DFT results

formula	space group	case	method	remark	result
ordered W1.5Mo0.5TaAl	Pm	-	AM05	doubtful: it includes the strain energy of another functional's geometry	formation energy from the elements -0.15 eV/atom
SnGe5Se5Te	P2/m	at 2 GPa	MACE-MPA-0 (machine-learned potential)	-	mean atomic volume 23.4 Å^3/atom